First-principles data

According to HSE, YLu2Sc3Pd6 (space group Immm) (+1% uniaxial strain along [001], other dimensions held) has a theoretical electronic band gap of 0.00 eV.

At the HISS level, ZrCoSi (space group Pnma) (+3% equibiaxial strain in (100), other strain components zero) shows a theoretical electronic band gap of 0.00 eV.

According to TM, MoSbBi (space group C2/m) has an average DOS within approximately ±0.2 eV of the Fermi level of 0.519 states/eV per atom.

At the PET-OMat-S (machine-learned potential) level, Hf2MnFe3 (space group R-3m) shows a volume per atom of 14.0 Å3/atom.

According to GFN1-xTB (tight binding), Pb5Mg2Se2Te5 (space group R3m) (+1% (0001) biaxial strain) has a volume per atom of 26.6 Å3/atom.

At the rev-vdW-DF2 level, antiperovskite Sc3InN (space group Pm-3m) shows a formation enthalpy of -1.25 eV per atom.

According to optB88-vdW, Ta5Mn (space group Cmmm) (-3% biaxial strain in the (001) plane) has an average DOS within approximately ±0.2 eV of the Fermi level of 0.984 states/eV per atom.

According to DFT-LDA, C12H12Cl12 (space group P-1) has a conduction-band effective mass of 2.26 m₀.

At the PET-MAD-S 1.6 (machine-learned potential) level, Hf3As4 (space group C2/m) shows a formation enthalpy of -1.03 eV per atom.

At the DFT-LDA level, TiCo5Al4 (space group P4/mmm) (remark: doubtful: it includes the strain energy of another functional's geometry) shows a formation enthalpy of -0.65 eV per atom.

According to r²SCAN, Li3VO4 (space group I4/mmm) has a formation enthalpy of -2.41 eV per atom.

According to GFN1-xTB (tight binding), Ag7Al (space group I4/mmm) has a bulk modulus of 99 GPa.

According to BEEF-vdW, MoCo2NiSi5 (space group Cm) has an average DOS within approximately ±0.2 eV of the Fermi level of 0.155 states/eV per atom.

At the HSE12s level, Sb2SeO6 (space group Ccce) shows a theoretical electronic band gap of 2.60 eV.

According to GGA-PBEsol, K4ThS4 (space group C2/m) has an elastic-constant Debye temperature T_D of 203.2 K.

According to TM, ScTiPbN (space group P6_3mc) has an average DOS within approximately ±0.4 eV of the Fermi level of 0.551 states/eV per atom.